First-principles data

We ran r²SCAN on a neutral Y vacancy (14-fold site) in Y5Ag2In (I4/mcm) (32-atom cell) and found that its density of states within about 0.4 eV of the Fermi level is 1.121 states/eV per atom.

We ran optPBE-vdW on the Baᵢ⁰ defect in BaZn₂Bi₂ (I4/mmm) (cell size N_atoms = 25) and found that its density of states within about 0.4 eV of the Fermi level is 0.359 states/eV per atom.

We ran DFT-LDA on the Pb_{Al} defect in Cr3Si-type Mo₃Al (site fraction 1/8) and found that its density of states within about 0.4 eV of the Fermi level is 0.479 states/eV per atom.

When the Ge_{Sn} defect in AuInSn (P4₂/mmc) (Ge doping level: 12.5%) is calculated with HSE, the density of states within about 0.4 eV of the Fermi level is 0.313 states/eV per atom.

When Zr₅C₄N (C2/m) is calculated with SG4, the density of states within about 0.4 eV of the Fermi level is 0.181 states/eV per atom.

We ran DFT-LDA on the Va_{Ni}⁰ defect (next to 2 Co, 4 Fe and 6 Ni) in Fe₃Co₂Pt₃Ni₄ (Pm) (cell size N_atoms = 24) and found that its density of states within about 0.4 eV of the Fermi level is 0.964 states/eV per atom, its spin polarisation near the Fermi level is -42.70 %, its net spin moment of the cell is 29.9 μB and its largest spin moment on one atom is 2.961 μB.

When Fe₁₂Ga₂SiGe (I4/mmm) is calculated with r²SCAN, the density of states within about 0.4 eV of the Fermi level is 0.740 states/eV per atom, the spin polarisation near the Fermi level is -46.52 % and the largest spin moment on one atom is 2.569 μB.

We ran r²SCAN on Hf₂Ni₂Sn (P4₂/mnm) and found that its density of states within about 0.4 eV of the Fermi level is 0.420 states/eV per atom.

When Ti3CoIr2Rh3Al3 (Imm2) is calculated with HSE, the density of states within about 0.4 eV of the Fermi level is 0.226 states/eV per atom and the energy of mixing from TiIrRhAl and TiCoRhAl in the I-4m2 structure is 68.44 meV/atom.

When Sc₅ZrRh₆ (Cmmm) is calculated with v2-sregTM, the density of states within about 0.4 eV of the Fermi level is 0.517 states/eV per atom.

We ran r2SCAN+D3(BJ)-ATM on the Ag_{Pd} defect in VPd₃ (P6₃/mmc) (site fraction 1/18) and found that its density of states within about 0.4 eV of the Fermi level is 0.751 states/eV per atom, its spin polarisation near the Fermi level is 55.02 %, its net spin moment of the cell is 8.861 μB and its largest spin moment on one atom is 1.566 μB.

We ran HSE12s on the Va_{Zr}⁰ defect in HfZrNbN₃ (P6̄m2) (cell size N_atoms = 48) and found that its density of states within about 0.4 eV of the Fermi level is 0.227 states/eV per atom.

When Ba₄Mo₂SO₇ (C2/m) is calculated with r²SCAN, the density of states within about 0.4 eV of the Fermi level is 0.391 states/eV per atom and the energy of mixing from Ba2MoO4 and Ba2MoS4 in the I4/mmm structure is 131.6 meV/atom.

When a neutral Ti vacancy (next to 3 C, 1 N and 2 O) in Ti8C4NO3 (R-3m) (32-atom cell) is calculated with GGA-PBEsol, the density of states within about 0.4 eV of the Fermi level is 0.337 states/eV per atom.

When a neutral Ta vacancy (site 2 of 2) in NaSr2Ta3O9 (P-3m1) (30-atom cell) is calculated with r²SCAN, the density of states within about 0.4 eV of the Fermi level is 0.356 states/eV per atom.

When the Se_{S} defect (next to 1 Ca and 3 Mo) in CaMo₆S₈ (R3̄) (site fraction 1/16) is calculated with r²SCAN, the density of states within about 0.4 eV of the Fermi level is 0.504 states/eV per atom.